PBEsol predicts that rutile TiO2 with 2 Al for Ti and 1 Mo for Ti in 8 formula units (lowest arrangement found, stress-free, space group C2, the ideal rutile cell's axes a ≤ b) (remark: not checked against measurements; functionals give different space groups) has a cell length a of 4.559 Å, a unit-cell dimension b of 4.559 Å, a unit-cell edge length c of 2.927 Å, a formula unit volume Vfu of 30.41 Å³ and a largest absolute difference between a cell angle and 90° of 1.5 deg.

PBEsol gives diffusion of titanium atoms along the Σ9 coincidence-site-lattice symmetric tilt boundary (221)[1-10] in fcc rhodium (remark: the same calculation in r2SCAN missed its lab check) an energy barrier for migration along [1-10] of the pair formed by Ti on a Rh site and a Rh vacancy of 1.01 eV, an energy barrier for migration along [11-4] of the pair formed by Ti on a Rh site and a Rh vacancy of 1.36 eV, a Ti interstitial(cy) migration barrier along [1-10] of 0.55 eV and a Ti interstitial(cy) migration barrier along [11-4] of 1.53 eV.

LC-ωPBE-D3(BJ)/SMD//B3LYP-D4 gives the aqueous oxidation of the Si-H bond of Si-H on the dimer of a nine-atom cage cut from Si(100) and capped with H (a cluster model of silicon) by ClO⁻ (3 further explicit waters, etchant at 1 mol/L, multistep oxidation) (remark: this method missed its lab check; only the oxidant's O transfer was searched, and its Cl transfer may be much faster) an activation free energy at 25 °C (largest rise from the reactants or any earlier minimum) of 115.5 kJ mol⁻¹ and a per-bond log10 TST rate (rate in s⁻¹) for 1 M etchant at T = 25 °C of -7.5.

HSE06 on r2SCAN geometries gives ZnTe (F-43m) with Cl on 3.12% of the Te sites (5.6×10²⁰ cm⁻³) (periodic array of neutral dopants, at the undoped r2SCAN+rVV10 lattice, no spin-orbit coupling) (remark: not checked against measurements; its carriers are neither clearly free nor bound) a L-valley offset from the conduction band edge in the undoped material of 0.396 eV.

r2SCAN+rVV10 gives polar orthorhombic (Pca21) HfO2 with Sc on 3.12% of the cation sites and V on 3.12% of the cation sites (stress-free, one quasi-random Hf30ScVO64 cell) a Born effective charge Z* of Sc (average) of 4.06 e, a Born effective charge Z* of Hf (average) of 5.23 e, a Born effective charge Z* of V (average) of 5.69 e and a Born effective charge Z* of O (average) of -2.60 e.

LAK ΔSCF on r2SCAN geometries gives the O atom (of those within 4 Å) whose 1s level changes most at an O vacancy holding two H (charge 0) in amorphous In2O3 (a-In2O3) (remark: not checked against measurements; a learned potential made the glass; some sites aren't minima in HSE06; some sites include a lasting rearrangement of the glass) a ΔEB(O 1s) relative to the O average in the defect-free film (mean of 7 sites) of -0.04 eV, a shift in O 1s core-electron binding energy (ΔCEBE) from the O average of the film without defects, minimum of 7 sites of -0.34 eV, a shift in O 1s core-electron binding energy (ΔCEBE) from the O average of the film without defects, maximum of 7 sites of 0.25 eV, a site-to-site variation (1σ) in the O 1s core-level shift across 7 sites of 0.22 eV, a ΔEB(O 1s) relative to the O average in the defect-free film (mean of the 3 sites coordinated to 3 In) of -0.24 eV and a ΔEB(O 1s) relative to the O average in the defect-free film (mean of the 4 sites coordinated to 4 In) of 0.12 eV.

ωB97X-D3(BJ) gives gaseous Mo(NH2NH)CpCl2 a net dipole moment of 4.97 D.

r2SCAN+rVV10 predicts that the reaction Si-O + HF → Si-F + H-O of one molecule with one Si-O bond in amorphous Y2Si2O7 (at one 1.67 Å bond picked as typical, with the attacked Si bonded to 4 O, and the leaving O to 2 Si at an angle of 123° to the bond) (remark: a learned potential made the glass) has a ZPE correction to the energy of the unreacted molecule next to the bond (relative to the free gas and bare glass) of 0.05 eV.

DD-PBE0 on HSE06 geometries gives a nearest-neighbor Ga_{Hf}–Ga_{Hf} pair in ordered Hf0.5Zr0.5O2 (space group Pc) (polar orthorhombic phase, Hf and Zr in alternate (001) planes, charge -1, spin 1/2, about C1 symmetry, nucleus: O with 1 Ga at 1.90 Å, 1 Zr at 2.16 Å and 1 Hf at 2.23 Å, 2.88 Å from the atom with the most spin) (remark: this charge is never the stable one) an isotropic part of the ¹⁷O hyperfine tensor of -4.94 MHz, an anisotropic part b of the ¹⁷O hyperfine interaction (A∥ = a_iso + 2b) of -5.15 MHz, a ¹⁷O quadrupole coupling constant of -4.04 MHz and an atomic spin population (Voronoi partitioning) of 0.028 electrons.

HSE06 on r2SCAN geometries gives an O atom (bonded to 2 In and 2 Ga; 2.54 Å from the defect) at an O vacancy (charge 0; the missing O was bonded to 2 In and 1 Ga; nearest metals In at 1.5 Å, In at 1.8 Å, Ga at 2.2 Å, In at 3.6 Å and Ga at 3.7 Å) in amorphous In-Ga-Zn oxide (In:Ga:Zn = 3:2:1) (remark: such values missed their lab check; a learned potential made the glass; the structure isn't a minimum in HSE06) a C_Q (e²qQ/h) of ¹⁷O of 2.81 MHz.

RPBE on r2SCAN geometries gives one impact of a neutral 50 eV Ar atom on SiO2(101) (α-cristobalite), 4.9 nm⁻² single silanols + 4.9 nm⁻² added HCl (incident along the normal, aimed at a point 0.1 Å from the highest Si atom, on a line that passes 1.42 Å from Cl 2.3 Å above the top and 0.07 Å from H 0.8 Å above the top, slab at 0 K) (remark: not checked against measurements; a longer run might end differently; one trajectory, not a mean) a post-impact energy change, relaxed slab holding the Ar plus departed species at rest, referenced to the pristine slab plus free projectile of 3.71 eV.

HSE06 gives an O vacancy near the interfaces of HfO2 over SiO2 on Si(001) (3.6 Å into the amorphous HfO2 from interface 3, the second interface of SiO2 with HfO2, at a site bonded to 3 Hf, Fermi level at the VBM of Si, against O2 molecules) (remark: one site in one model; not converged with the cell's size; a lower structure may be missing; not checked against measurements) an E_form(q = +2) of 5.18 eV.

r2SCAN gives a nearest-neighbor O_{i}–O_{i} pair in zinc-blende Si0.5Ge0.5 (an ordered alloy, charge 0, Cs symmetry, local vibrational mode: the 2nd highest of 7, mainly a stretch of Si-O) a harmonic isotopic frequency shift on replacing ¹⁶O with ¹⁸O at both O sites of the defect of -40.5 cm-1 and a Δω_harm (²⁸Si→³⁰Si, one Si at 1.61 Å from defect O) of -7.7 cm-1.

r2SCAN+rVV10 predicts that a C atom (in CH3O; bonded to 3 H and O) of reacted MeOH (split into CH3O (on Si) and H (on C)) on bare 4H-SiC(11-20) (coverage 0.93 per nm²) (remark: other products may be lower) has a shortest C-H bond distance of 1.09 Å, a largest bonded C–H distance of 1.10 Å, a r(C-O) of 1.42 Å and a Δz above the uppermost heavy atom of the adsorbate-free surface of 2.3 Å.

harmonic transition-state theory on r2SCAN+rVV10//rev-vdW-DF2 gives the step cyclo[C(CH3)CH(O)CHCHCH]* → (C5H4CH3)* + O* on Ir(100) (remark: the same calculation in rev-vdW-DF2 missed its lab check on barriers) a log10 kf(200 °C) in s⁻¹ of 5.8, a log10 kf(300 °C) in s⁻¹ of 7.1, a log10 kf(400 °C) in s⁻¹ of 8.1 and a 300 °C reverse rate constant per site at unit coverages, log10(k/s⁻¹) of -0.7.

r2SCAN predicts that a Bi_{Y} center in trigonal YOF has an unpaired-electron count n_unp at a net charge of +2 of 0.0, an unpaired-electron count n_unp at a net charge of +1 of 1, an unpaired-electron count n_unp at a net charge of 0 of 0.0 and a local magnetic moment on the Bi atom in charge state +1, within its PAW sphere of 0.15 Bohr magnetons.

r2SCAN predicts that an O atom (neighbours Ga at 1.78 Å (which has 4 O), Zn at 1.96 Å (3 O), In at 2.12 Å (5 O); 2.52 Å from the defect) at an O vacancy with one H 2.4 Å away (charge -1; as H on metal; the missing O was bonded to 2 In, 1 Ga and 1 Zn; the metals nearest to the vacant site are In at 1.7 Å, Ga at 1.9 Å, Zn at 2.3 Å, In at 2.6 Å and Zn at 3.4 Å) in amorphous mixed oxide of indium, gallium and zinc in the atomic proportions 1:3:6 (remark: not checked against measurements; a learned potential made the glass; it may ionize in a larger cell; metals trap two of the electrons, and in HSE06 such forms are almost never as stable as charge +1; without the cell's charged background, about 0.2 eV higher per unit of positive charge; with the core hole its sign may differ) has an initial-state O 1s core-level binding energy shift relative to the O average in the defect-free film of -0.28 eV and an initial-state O 1s core-level binding energy shift relative to the same atom in the defect-free structure of -0.94 eV.

r2SCAN+rVV10 gives a Pca2_1 Hf0.5Zr0.5O2 (001) slab in vacuum (6 cation layers) (polar axis c, Hf and Zr in alternate planes, 1×2 cell, with 2 × (OH⁻ added on the positive face and H⁺ added on the negative face), doped with 1 Be for Hf and 1 O vacancy per 53 Å² cell, dopants in the outermost cation layer at the polarization's negative face) (remark: not checked against measurements; includes a lasting rearrangement of the host) an E_sol(Be) per Be, wurtzite BeO absorbed, monoclinic HfO2 expelled of 0.169 eV per Be.

r2SCAN gives an H atom (of a hydroxyl; nearest O at 0.970 and 2.19 Å; its O has Zn at 1.89 Å (which has 4 O), Zn at 1.98 Å (4 O)) at interstitial H (charge -1; as a hydroxyl; nearest metals Zn at 2.4 Å, Zn at 2.4 Å, Zn at 2.6 Å, Zn at 2.7 Å and Zn at 3.2 Å) in a-Ga-Zn-O (cation ratio Ga:Zn = 1:1) (remark: such values missed their lab check, which had only other elements; a learned potential made the glass; metals trap two of the electrons; includes a lasting rearrangement of the glass) a quadrupolar coupling C_Q(²H) of 0.286 MHz and a quadrupole asymmetry parameter η of 0.04.

r2SCAN with HSE06 band edges predicts that interstitial Ta in Si2CN4 (space group Aea2) (with chemical potentials relative to the elements of -3.38 eV for Ta) (remark: a lower state may be missing; the host itself is unstable; the chemical potentials are unsure; the defect may not keep this charge in a larger cell; an unsure finite-size correction; not checked against measurements) has an E_form at the VBM (q = +5) of 2.05 eV.

optB86b-vdW predicts that an antiparallel bilayer of GaSe-type InS on SnSe2 midway between AbC AccA and AbC BaaB stacking (sites lettered from the bottom, anions in capitals, strained to a common lattice) (remark: not checked against measurements) has a potential step (top vacuum minus bottom vacuum) of -1.6 mV.

harmonic transition-state theory on rev-vdW-DF2 predicts that the reaction Al(C2H5)2(acac)* → Al(C2H5)2* + acac* on Al/Cu-terminated θ-CuAl2(101) (acac: acetylacetonate) (remark: this method missed its lab check on barriers; the barrier may be far too high, as the path may not begin at the reactant's lowest pose; DFT didn't follow the whole path) has a log10 kf(200 °C) in s⁻¹ of 5.9, a log10 kf(300 °C) in s⁻¹ of 7.3, a log10 kf(400 °C) in s⁻¹ of 8.3, a 300 °C reverse rate constant per site at unit coverages, log10(k/s⁻¹) of 7.3 and a log10 of the reaction probability per gas-surface collision at 300 °C of -2.4.

r2SCAN ΔSCF on r2SCAN+rVV10 geometries predicts that a Cl atom (bonded to Al) of intact adsorbed AlMe2Cl on F–Si(100)(2×1) with one Si–F bond per dimer atom (coverage 0.85 per nm²) (remark: its lab check passed, but had no case like this; at best metastable, as a reacted form is lower) has a Cl 2p3/2 binding energy (referenced to the vacuum level of the adsorbate-free surface, calibrated to one measured line) of 204.37 eV.

r2SCAN gives a single F atom inserted into amorphous Ir45Ta55 (mean over cells) (remark: not checked against measurements; a site's energy may be too low, if the glass itself settled; a most stable site has a host atom moved to another place, and a lower one may have been missed; the search's rougher settings may have chosen the wrong site or path; an unconverged hop may be higher; a learned potential made the glass) a ZPE contribution to the diffusion activation energy of -0.01 eV.